Task: estimate the SG4 result for ordered In0.8Al0.2Sb in Cm (remark: doubtful: the gap is so narrow that the bands may be crossed or inverted).
Answer: calculated smallest direct gap 0.056 eV

Q: What does HSE06@PBE give for B2 LiCl?
A: The calculated smallest direct gap is 6.344 eV.
Experiment gives LiCl (NaCl structure, Fm-3m) a band gap of 9.5 eV (approximate value).

Q: What does HSE06+D3 give for Au1 C1 Cl1 Se1 in Cmcm (-1.5% biaxial strain in (010), no Poisson relaxation)?
A: The calculated smallest direct gap is 3.016 eV and the hole mass (harmonic mean over directions) is 1.132 m_e.

Q: What does r2SCAN+rVV10 give for the copper manganese indium sulfide CuMn2InS4 in I-42m?
A: The calculated smallest direct gap is 1.530 eV.

Q: What does HSE06 give for Ba2 O6 Te1 Zn1 in R-3m?
A: The calculated smallest direct gap is 4.049 eV.

Q: What does DSH give for SrNiH6 in R-3m?
A: The calculated smallest direct gap is 4.361 eV and the median energy of the optical transitions is 7.089 eV.

Task: estimate the HSE06 result for ZnSb4Te7 in P-3m1.
Answer: calculated smallest direct gap 0.450 eV

Q: What does GW (G₀W₀@HSE06) give for chalcopyrite ZnSiAs2 in I-42d?
A: The calculated smallest direct gap is 1.881 eV.
When it is measured, the smallest direct gap is 2.13 eV (300 K, A transition, electroreflectance).